Calculated properties

| Formula | Symmetry | Case | Theory | Remark | Result |
|---|---|---|---|---|---|
| Ca3 Ga2 Sb4 | #15 | - | r2SCAN0 | doubtful | calculated E_gap 1.13 eV |
| 1T-PdSe2 | P-3m1 | -2% uniaxial strain along [0001] | MACE-MPA-0 (machine-learned potential) | - | wavenumber of the lowest-lying optical phonon at the Brillouin zone centre (negative if imaginary) 96.34 cm^-1 |